First-principles data

We ran rev-vdW-DF2 on CH2CCHC* → CHCCHC* + H* on Ru(10-15) and found that its C–H distance in the transition state, breaking bond is 1.56 Å, its magnitude of the imaginary frequency at the transition state in the rigid-slab approximation is 856 cm^-1, its net charge on the adsorbate at the saddle point (Bader partitioning) is -1.08 e and its zero-point energy correction to the forward activation energy is -0.18 eV.